Simulation summary

[r2SCAN] Hf2Co21B6 (space group Fm-3m): volume = 10 Å³/atom
[r2SCAN+rVV10] wurtz-kesterite Li2ZnSnS4: crystal density = 3.21 g/cc, energy above the convex hull of competing phases = -5 meV/atom, cohesive energy Ec = 3.64 eV per atom [lab value: Li2ZnSnS4 (phase not stated): density 3.173 g/cm³ (calculated from X-ray cell)]
[Boltzmann equation in r2SCAN] Ga2AlN3 (space group Imm2): coherence fraction κC/(κP + κC) at 300 K from r2SCAN BTE calculations = 0.07 %, r2SCAN Boltzmann-transport lattice thermal conductivity anisotropy (highest/lowest direction) at 300 K = 1.31, smallest eigenvalue of the κL tensor at 300 K (r2SCAN-BTE) = 114.24 W m⁻¹ K⁻¹, mean phonon Γ/ω (r2SCAN, 300 K) = 0.3 %, directionally averaged lattice thermal conductivity κL at 300 K from the r2SCAN phonon BTE = 126.98 W m⁻¹ K⁻¹
[Boltzmann equation in the hybrid HSE06, with Lu's mass set to 27] Lu2TiO5 (space group Ama2), temperature: 300, mass of: Lu, mass: 27.0: coherence fraction κC/κL at 300 K (HSE06 phonon BTE, one element's mass changed) = 12.02 %, 4ph share of the total scattering rate of heat-carrying phonons at 300 K (HSE06 phonon BTE, mass substitution on one element) = 10.6 %, 50% heat accumulation mean free path Λ50 at 300 K from the Boltzmann transport equation (HSE06, mass substitution on one element) = 46.6 nm, κ_lat(300 K) along the a axis from the BTE with HSE06 force constants and mass substitution on one element = 8.00 W m⁻¹ K⁻¹, b-axis lattice thermal conductivity κ_lat at 300 K with mass substitution on one element (HSE06, phonon BTE) = 5.69 W m⁻¹ K⁻¹, HSE06 phonon thermal conductivity in the c direction at 300 K from the Boltzmann transport equation with the mass of one atomic species changed = 5.43 W m⁻¹ K⁻¹
[r2SCAN+rVV10] ThNCl (thorium nitride chloride) (space group P4/nmm): formation energy per atom = -2.5 eV per atom
[r2SCAN] Sc4SbS2 (space group Cmcm): avg. imaginary dielectric constant from band-to-band transitions (800–2500 nm) = 32.8, volume-normalized absorption cross-section of a small spherical particle in water, averaged over λ = 700–1350 nm = 8.0 μm² per μm³, volume-normalized absorption cross-section of a small spherical particle in water, averaged over λ = 400–700 nm = 23.3 μm² per μm³
[r2SCAN+rVV10, from the Fermi surface] YZnSn (space group P6_3/mmc): average plasma frequency ωp = 2.29 eV
[r2SCAN] LiSnP (space group P63mc): volume = 25 Å³/atom